Calculations on bis(ethylbenzene)molybdenum adsorbed on Si-H-terminated α-cristobalite SiO₂(101) (4.9 groups/nm²) (1.63 nm² of surface per supercell) with HSE06-D3(BJ)//r2SCAN+rVV10 (remark: not checked against measurements) yield an energy change on adsorption of the intact molecule (negative if bound) of -0.76 eV. Calculations on MoO2Cl2 adsorbed on a full inhibitor layer of octylphosphonic acid (bound by OctPO3H2 → OctPO3H2*; 4.5 per nm²) on amorphous Al2O3 with 7.2 OH per nm² (1.11 nm² cell) with optB88-vdW//r2SCAN+rVV10 (remark: not checked against measurements; one patch of a glass that a learned potential made; the reference layer relaxed to a lower form; the slab has a lower form) yield an energy change on adsorption of the intact molecule (negative if bound) of -0.51 eV. Calculations on NH3 adsorbed on a full inhibitor layer of aniline (bound by aniline → C6H6N* + ½ H2; 2.7 per nm²) on bare W(110) surface (1.48 nm² of surface per supercell) with rev-vdW-DF2//r2SCAN+rVV10 (remark: r2SCAN+rVV10 missed its lab check on layers' densities and losses; includes a rearrangement of the surface) yield an energy change on adsorption of the intact molecule (negative if bound) of -0.30 eV. With r2SCAN+rVV10, we obtain for Mo(C6H6)2 adsorbed on bare Cu(111) (0.88 nm² cell) (remark: a structure isn't fully relaxed) an energy change on adsorption of the intact molecule (negative if bound) of -1.08 eV.